Calculated properties

With r2SCAN+rVV10, we obtain for a slab model of the tetragonal ZrO2 (101) surface (P42/nmc, free-standing, 5 cation layers) (indices w.r.t. 3.6×3.6×5.2 Å cell, 1×2 in-plane repeat, clean) (remark: not checked against measurements; the k-mesh can miss a band edge) a mean ionization potential (IP) of the top and bottom surfaces of 7.34 eV, a mean electron affinity of the two faces of 2.86 eV and a calculated band-gap energy (counting any surface states) of 4.48 eV.
Calculations on a slab model of the orthorhombic Pca21 HfO2 (101) surface (free-standing, 8 cation layers) (polar axis [001], (1×2) surface cell of 73 Å² with 3 × (F⁻ adsorbed on the P+ surface, F substituted for O on the P− surface)) with r2SCAN+rVV10 (remark: the same calculation in HSE06 missed its lab check; the k-mesh can miss a band edge) yield an IE from the bulk valence band edge (P⁺ face) of 8.40 eV and an ionization energy (IE) from the bulk VBM at the face with negative polarization charge of 7.16 eV.
Calculations on a slab model of the orthorhombic Pca21 Hf0.5Zr0.5O2 (110) surface (free-standing, 8 cation layers) (polar axis: c, ordering: alternate Hf and Zr planes, adsorbate loading per face: 3 NH3 per 37 Å²) with one-shot HSE06 on r2SCAN+rVV10 orbitals and geometries (remark: not checked against measurements; some molecules are loosely bound and turn easily; sensitive to the arrangement of H; the k-mesh can miss a band edge) yield a mean ionization potential (IP) of the top and bottom surfaces of 5.96 eV, a mean electron affinity of the two faces of 0.73 eV and a calculated band-gap energy (counting any surface states) of 5.23 eV.